Calculated properties

Within HSE06, Co4ZnIn3 (P4/mmm) is found to have a ΔH_f of 0.37 eV per atom.

SrCoGaO6 (P-31m) was studied in PBEsol, where its ΔH_f equals -1.31 eV per atom.

TiNi3SiGe (P-6m2) was studied in LDA, where its ΔH_f equals -0.31 eV per atom.

AgCu2PO4 (I-42m) was studied in r2SCAN, where its ΔH_f equals -1.25 eV per atom.

Hf3Cr2C2N3 (R3m) was studied in PBEsol, where its ΔH_f equals -1.01 eV per atom.

HfTiNbPb (P4mm) was studied in r²SCAN+SOC, where its ΔH_f equals -0.14 eV per atom.

Nb5Se4 (I4/m) was studied in AM05 (remark: doubtful: it includes the strain energy of another functional's geometry), where its ΔH_f equals -0.74 eV per atom.

Within PET-OMat-S (machine-learned potential), TiAu6Al6 (Immm) is found to have a ΔH_f of -0.22 eV per atom.

NbSe2 (Pa-3) was studied in HSE06+D3(BJ), where its ΔH_f equals -0.47 eV per atom.

MgZnO2 (I41/amd) was studied in LDA (remark: doubtful: it includes the strain energy of another functional's geometry), where its ΔH_f equals -2.42 eV per atom.

TaNi3 (Pmmn) was studied in r2SCAN, where its ΔH_f equals -0.33 eV per atom.

La12Ga3Al (P4/mmm) was studied in HSE06, where its ΔH_f equals -0.27 eV per atom.

Ti3MoCoAl5 (P4mm) was studied in PBEsol, where its ΔH_f equals -0.38 eV per atom.

Within SevenNet-l3i5 (machine-learned potential), Ag12CuIn3 (P4/mmm) is found to have a ΔH_f of -0.01 eV per atom.

Within PBEsol, MgMoO4 (magnesium molybdate) (I41/a) is found to have a ΔH_f of -2.30 eV per atom. In the lab, MgMoO4 (C2/m) shows a formation enthalpy of -335.5 kcal/mol (298 K).

Mo3Mg (Pm-3n) was studied in HSE06, where its ΔH_f equals 0.34 eV per atom.

Hf5C4O (Immm) was studied in r²SCAN+D3(BJ)-ATM, where its ΔH_f equals -1.53 eV per atom.

In3AlAs2Sb2 (Pmm2) was studied in PBEsol, where its ΔH_f equals -0.14 eV per atom.

Within PET-MAD-S 1.6 (machine-learned potential), Hg4AgAl3 (P4/mmm) is found to have a ΔH_f of 0.22 eV per atom.

ScRhCoSi2 (C2) was studied in SevenNet-0 (machine-learned potential), where its ΔH_f equals -0.93 eV per atom.

Within BLYP, MgCd3S2Se2 (R3m) (remark: doubtful: it includes the strain energy of another functional's geometry) is found to have a ΔH_f of -0.86 eV per atom.

Ta7Fe (I4/mmm) was studied in HSE06 (remark: doubtful: it includes the strain energy of another functional's geometry), where its ΔH_f equals 0.15 eV per atom.

Within HSE06, Ti2IrAl5 (C2/m) is found to have a ΔH_f of -0.48 eV per atom.

Within MACE-MPA-0 (machine-learned potential), Ru5Co2Ni (R-3m) is found to have a ΔH_f of 0.34 eV per atom.

Within HSE06, InSb3Se2Te4 (Imm2) (remark: doubtful: it includes the strain energy of another functional's geometry) is found to have a ΔH_f of -0.01 eV per atom.

Within r2SCAN, Tl2NbBr4I2 (I4/mmm) is found to have a ΔH_f of -1.02 eV per atom.

Sc4BiS3 (I4/mmm) was studied in r2SCAN, where its ΔH_f equals -1.65 eV per atom.

PbCd3SeTe3 (R3m) was studied in PET-OMAD-S (machine-learned potential), where its ΔH_f equals -0.35 eV per atom.

Within vdW-DF2, Mo4S6TeSe (Pm) (remark: doubtful: it includes the strain energy of another functional's geometry) is found to have a ΔH_f of -0.68 eV per atom.

InGa6N7 (R3) was studied in r²SCAN+SOC (remark: doubtful: it includes the strain energy of another functional's geometry), where its ΔH_f equals -0.55 eV per atom.

Within SOGGA, HfZr2Ni4Ge2Si2 (Immm) is found to have a ΔH_f of -0.93 eV per atom.

CdCu4In (F-43m) was studied in r2SCAN, where its ΔH_f equals -0.01 eV per atom.